Simulation summary

HSE06 + SOC gives the interface of InP with HgCdS (Hg fraction 0.25), coherently strained to (110)-oriented InP a VBO (InP relative to Hg0.25Cd0.75S) of 0.708 eV, a calculated band gap Eg of InP of 1.38 eV and a calculated band gap Eg of Hg0.25Cd0.75S of 1.60 eV.
r2SCAN+rVV10 gives RbCaF3 (100)/BaGeO3 (001) a work per unit area to separate the interface into two free surfaces of 0.981 J m⁻², a shortest nearest-neighbor distance across the interface of 2.25 Å and an interfacial dipole shift of 0.128 eV.
r2SCAN+rVV10 with HSE06 band edges predicts that the GdVO4 (110)/FeAs2 (001) heterojunction (remark: 4f levels left out) has a VBO (GdVO4 relative to FeAs2) of -3.60 eV and a CBO (GdVO4 relative to FeAs2) of -0.464 eV.
r2SCAN+rVV10 with HSE06 band edges gives the SiSe2 (110)/Sr3P4 (110) heterojunction a VBO (SiSe2 relative to Sr3P4) of -1.89 eV and a CBO (SiSe2 relative to Sr3P4) of -0.738 eV.
r2SCAN+rVV10 with HSE06 band edges predicts that 1L-GaSe in contact with TiTe2 (remark: this method failed a lab check: a barrier's change between two contacts, against spectra) has an n-type SBH of 1.55 eV and a p-type SBH of 1.44 eV.
DFT-r2SCAN gives HfZrN2(210) (P4/mmm, tetragonal) an E_vac − EF of 2.43 eV.
r2SCAN+rVV10 with HSE06 band edges gives P63/mmc WSe2(0001) on P-3m1 Ba5Ta4O15(0001) a VBO (WSe2 relative to Ba5Ta4O15) of 0.981 eV and a CBO (WSe2 relative to Ba5Ta4O15) of -1.95 eV.
r2SCAN+rVV10 predicts that Fm-3m NbN(100) on R-3m BaNiF6(11-20) (remark: this method failed a lab check: work of separation) has a work per unit area to separate the interface into two free surfaces of 3.31 J m⁻².
HSE06 + SOC gives Zn0.875Mg0.125S0.125Te0.875/Cd0.8125Mg0.1875S0.1875Se0.8125 on InP(001) a CBO (Cd0.8125Mg0.1875S0.1875Se0.8125 relative to Zn0.875Mg0.125S0.125Te0.875) of -1.15 eV, a VBO (Zn0.875Mg0.125S0.125Te0.875 relative to Cd0.8125Mg0.1875S0.1875Se0.8125) of 0.988 eV, a calculated band gap Eg of Zn0.875Mg0.125S0.125Te0.875 of 1.97 eV and a calculated band gap Eg of Cd0.8125Mg0.1875S0.1875Se0.8125 of 1.81 eV.
r2SCAN+rVV10 predicts that Ir3Si (001)/Bi2GeTe4 (0001) has a shortest nearest-neighbor distance across the interface of 2.64 Å and an interfacial dipole shift of 0.848 eV.
r2SCAN+rVV10 with HSE06 band edges predicts that P63/mmc Hf(0001) on R3m MoS2(0001) (remark: this method failed a lab check: a barrier's change between two metals on one substrate) has an n-type SBH of 0.646 eV and a p-type SBH of 0.765 eV.
r2SCAN+rVV10 gives R-3m MgCN2(01-12) on P41212 SiO2(101), fit 2 a shortest nearest-neighbor distance across the interface of 1.76 Å.
r2SCAN+rVV10 gives Mo2N (001)/AgScO2 (01-12) (remark: this method failed a lab check: work of separation) a work per unit area to separate the interface into two free surfaces of 1.60 J m⁻².
DFT-r2SCAN gives Y3TaN4 (Cmmm) a shear modulus of elasticity of 151 GPa and a tensile modulus of 366 GPa.
r2SCAN+rVV10 predicts that Fd-3m PrMg2(110) on Fm-3m Ni(110) has a work per unit area to separate the interface into two free surfaces of 3.38 J m⁻², a shortest nearest-neighbor distance across the interface of 2.47 Å and a contact potential difference Φ(PrMg2) − Φ(Ni) of -1.06 eV.
r2SCAN+rVV10 gives TaMoN (001)/TiGe2 (111) a work per unit area to separate the interface into two free surfaces of 1.43 J m⁻², a shortest nearest-neighbor distance across the interface of 2.65 Å and a contact potential difference Φ(TaMoN) − Φ(TiGe2) of -1.77 eV.